First-principles data

rhombohedral NbLaMg$_2$O$_6$ (space group R3) by MACE-MPA-0 (machine-learned potential) => minimum optical phonon frequency ω$_{min}$ at the Γ point (imaginary modes negative) 113.3 cm^-1
triclinic PtBaSe$_6$ (space group P-1) by GGA-PBEsol => orientationally averaged effective hole mass (harmonic average) 0.514 m0, VRH shear modulus G 10.07 GPa, isotropic Young's modulus in the Voigt–Reuss–Hill (VRH) scheme 26.28 GPa, ν (Hill average) 0.305, longitudinal sound velocity v$_l$ (polycrystalline) 2.618 km/s
triclinic Al1 As4 Ga1 In4 Sb2 (space group P1, #1) by PET-OMAD-S (machine-learned potential) => bulk modulus B 52 GPa
Rb4SSe (space group P4/mmm) by HSE => calculated E$_{gap}$ 2.79 eV